{"formula": "Na2Se2Zn(130) surface", "sg": "No. 72", "xc": "r²SCAN", "surface energy [J/m2]": 0.37}